Within PET-OMat-S (machine-learned potential), Al$_{3}$GaNb$_{4}$Ru$_{4}$V$_{4}$ in P-43m, no. 215 is found to have a bulk modulus B$_{0}$ of 181 GPa.
bcc Y in Im-3m, no. 229 (external pressure of 2 GPa) was studied in r2SCAN meta-GGA, where its bulk modulus B$_{0}$ equals 45 GPa. Experimentally, Y (P63/mmc) at ambient pressure has a bulk modulus of 41 GPa (298 K).
Within MACE-MPA-0 (machine-learned potential), MoTi$_{5}$ in P-3m1, no. 164 (remark: doubtful: the cell is unstable against strain in DFT) is found to have a bulk modulus B$_{0}$ of 110 GPa.
Within PET-OMat-S (machine-learned potential), Au$_{2}$Ga$_{5}$InSr$_{2}$ in C2, no. 5 is found to have a bulk modulus B$_{0}$ of 53 GPa.